DFT results

When the reaction O-[C3H9Si]* + Hf(MeCp)2Me(OMe) → O-Hf(MeCp)2(OMe)* + [C3H9Si]Me (Hf(MeCp)2Me(OMe) = methoxo(methyl)bis(methylcyclopentadienyl)hafnium) at a full inhibitor layer of (dimethylamino)trimethylsilane (bound by SiMe3(NMe2) + H* → SiC3H9* + C2H7N; 2.5 per nm²) on amorphous HfO₂ with 6.7 OH per 100 Å² of surface (1.19 nm² periodic slab, gas held at 10 Pa) is calculated with transition-state theory on HSE06-D3(BJ)//r2SCAN+rVV10 (remark: not checked against measurements; a higher saddle may lie on the way; a spectator ligand has slipped on or left its metal; an unconfirmed saddle; one patch of a glass that a learned potential made; with estimated vibrations), the log k (base 10, k in s⁻¹) for the surface reaction from the adsorbed state at 250 °C is -25.0.
We ran r2SCAN meta-GGA on a Ga atom (bonded to 4 O; 3.30 Å from the defect) at an O vacancy holding one H (charge -1; as H on metal; the missing O was bonded to 1 In, 1 Ga and 2 Zn; nearest metals Zn at 1.6 Å, Zn at 1.9 Å, Ga at 2.2 Å, In at 2.6 Å and Ga at 3.0 Å) in non-crystalline InGaZnO₄ formed by cooling at 3 kelvin per picosecond (remark: such values missed their lab check; a learned potential made the glass; metals trap two of the electrons, and in HSE06 such forms are almost never as stable as charge +1) and found that its ⁷¹Ga QCC (C_Q) is 22.4 MHz and its η (EFG) is 0.88.
We ran r2SCAN+rVV10 on the reaction Si-O + H2O → Si-OH + H-O of one molecule with one Si-O bond in a-SiO₂ with a low mass density (post-reaction structure for one scissile bond (1.63 Å, chosen for a low TS), attacked Si center bound to 4 O, leaving-group O to 2 Si at 125° to the scissile bond) (remark: the glass is a bond-switching model) and found that its atoms-in-molecules (AIM) charge on the Si undergoing attack is 3.26 e, its leaving O Bader charge is -1.45 e, its Bader charge on the O atom of the molecule is -1.45 e and its Bader charge on the transferred H atom is 0.64 e.
We ran r2SCAN+rVV10 on a full inhibitor layer of imidazole (bound by imidazole → C3H3N2* + H*, opening a bond of the surface) on amorphous Si₃N₄ with surface densities of 4.3 NH₂ and 4.3 NH per nm² (in-plane cell area 1.16 nm², areal density of 1.7 molecules/nm²) (remark: this method missed its lab check on layers' densities and losses; one more molecule would fit; one patch of a glass that a learned potential made; sensitive to the site; the slab has a lower form; this layer may not form) and found that its mean ΔE_rxn per molecule is -1.33 eV and its reaction energy of putting back the most weakly held molecule is -1.25 eV.